Computed values

One Ar atom in densified amorphous SiO2 (at one cell's lowest site, centred 2.99 Å from the nearest atom of the undisturbed glass, closest contact Ar to O 3.03 Å, at rest) was studied in r2SCAN+rVV10 (remark: the glass is a bond-switching model), where its highest harmonic vibrational wavenumber of the guest in the rigid glass equals 120 1/cm, its 2nd highest harmonic frequency of the guest (host atoms fixed) equals 100 1/cm and its guest harm. vib. freq. (3rd highest, glass fixed) equals 60 1/cm.